Computed values

β-Si3N4(0001) (F: 6.0 nm⁻², NH: 6.0 nm⁻²), etch step (*N)SiF3 + HF(g) + HF(g) → *NH + HF(g) + SiF4(g) (HF breaking the last Si-N back bond, with a second HF as the proton's relay; once the site has reacted with 2 HF), 1.50 nm² surface cell
functional: r2SCAN+rVV10
change in perpendicular dipole moment per cell from the starting surface to the end of the step (positive towards the vacuum, any evolved gas removed): 0.25 e Å

Si(111), with one OH on each top Si atom, etch step (*Si)3Si(OH) + HF(g) + HF(g) → (*Si)3SiF + HF(g) + H2O(g) (HF replacing OH, with a second HF as the proton's relay), 1.15 nm² cell
functional: r2SCAN+rVV10
difference in outward supercell dipole between the transition state and the starting surface (TS minus surface): -0.19 e Å
partial atomic charge (Hirshfeld) of the reacting Si in the transition structure: 0.18 e
partial atomic charge (Hirshfeld) of the reacting O in the transition structure: -0.15 e
change in perpendicular dipole moment per cell from the starting surface to the end of the step (positive towards the vacuum, any evolved gas removed): -0.13 e Å

Ge(100)-(2×1):H with one H per dimer atom, etch step (*Ge)2(*GeH)Ge(OH) + H2O(g) → (*Ge)(*GeH)Ge(OH)2 + *GeH (H2O breaking the Ge-Ge back bond), 1.28 nm² surface cell
functional: r2SCAN+rVV10
difference in outward supercell dipole between the transition state and the starting surface (TS minus surface): 0.15 e Å
partial atomic charge (Hirshfeld) of the reacting O in the transition structure: -0.20 e
partial atomic charge (Hirshfeld) of the reacting H in the transition structure: 0.03 e
outward dipole moment of the cell with the products adsorbed, relative to the unreacted surface: 0.04 e Å

α-cristobalite SiO2(101) with 4.9 single silanols per nm², reaction In-O-H* + GaMe3 → In-O-GaMe2* + CH4 (next cycle's ligand exchange; following O-H* + InMe3 → O-InMe2* + CH4 and then O-InMe2* + H2O → O-InMe(OH)* + CH4 and then O-InMe(OH)* + H2O → O-In(OH)2* + CH4; the grafted In is bonded to one O and one OH of the surface), 1.63 nm² cell
functional: r2SCAN+rVV10
remark: the saddle covers only a later part of the step; the starting surface has a lower form
transition-state shift in the cell's outward dipole with respect to the surface before the reaction step: -0.09 e Å